Crystal; Space group; Case; Functional; Remark; Result
tetragonal LiCuGa2Se4; I-42m, tetragonal; uniaxially strained by -0.5% along [100]; r2SCAN; -; minimum optical phonon frequency ω_min at the Γ point (imaginary modes negative) 70.88 cm-1
cubic TaRh2Al; Fm-3m, cubic; -; MACE-MPA-0 (machine-learned potential); -; minimum optical phonon frequency ω_min at the Γ point (imaginary modes negative) 125.4 cm-1
monoclinic Ge2S3Se; Pm, monoclinic; -; rVV10; -; minimum optical phonon frequency ω_min at the Γ point (imaginary modes negative) 84.74 cm-1
hexagonal-diamond Ge; P6_3/mmc, hexagonal; (11-20) in-plane biaxial strain of -1.2%; optB88-vdW; -; minimum optical phonon frequency ω_min at the Γ point (imaginary modes negative) 47.47 cm-1
orthorhombic Sr2CuO3; Immm, orthorhombic; (010) in-plane biaxial strain of -1%; PBEsol; -; minimum optical phonon frequency ω_min at the Γ point (imaginary modes negative) 121.8 cm-1
tetragonal VGeAs; I4mm, tetragonal; at the lattice parameters of NbGeAs; HSE06; doubtful: the run may have ended in a false, metastable or unconverged electronic or spin state; minimum optical phonon frequency ω_min at the Γ point (imaginary modes negative) 116.4 cm-1
rhombohedral FrKBr2; R-3m, rhombohedral; at the lattice parameters of FrKI2; HSE06; -; minimum optical phonon frequency ω_min at the Γ point (imaginary modes negative) 27.46 cm-1
tetragonal ScRhPd2; P4/mmm, tetragonal; -; SevenNet-0 (machine-learned potential); -; minimum optical phonon frequency ω_min at the Γ point (imaginary modes negative) 90.44 cm-1
Cr3Si-type Nb3Rh; -; uniaxially strained by +0.5% along [110]; PET-OMat-S (machine-learned potential); -; minimum optical phonon frequency ω_min at the Γ point (imaginary modes negative) 116.5 cm-1
cubic LiScAuIn; F-43m, cubic; -; PBEsol; -; "minimum optical phonon frequency ω_min at the Γ point (imaginary modes negative) 132.7 cm-1; birefringence Δn (n_e − n_o) 0.000"
tetragonal Sc2GaAl2N5; I-4m2, tetragonal; at the lattice parameters of In2GaAl2N5; r2SCAN; -; "minimum optical phonon frequency ω_min at the Γ point (imaginary modes negative) 103.8 cm-1; average ε_∞ 5.501; n_∞ (orientational average) 2.345; birefringence Δn (n_e − n_o) 0.031"
trigonal Fe3AlNi2; P3m1, trigonal; -; r2SCAN; -; minimum optical phonon frequency ω_min at the Γ point (imaginary modes negative) -119.7 cm-1
tetragonal LaScGa2; P4/mmm, tetragonal; uniaxially strained by -1% along [001]; HSE06; -; minimum optical phonon frequency ω_min at the Γ point (imaginary modes negative) 86.54 cm-1
Rb3WO3F3; R3; on the lattice of K3WO3F3; r2SCAN+D3(BJ); -; "minimum optical phonon frequency ω_min at the Γ point (imaginary modes negative) 48.68 cm-1; average ε_∞ 2.589; n_∞ (orientational average) 1.609; birefringence Δn (n_e − n_o) -0.065"
HfVP; P-62m; -; MACE-MPA-0 (machine-learned potential); -; minimum optical phonon frequency ω_min at the Γ point (imaginary modes negative) 108.4 cm-1
cubic ZrIrAuAl; F-43m, cubic; -; r2SCAN; -; minimum optical phonon frequency ω_min at the Γ point (imaginary modes negative) 15.25 cm-1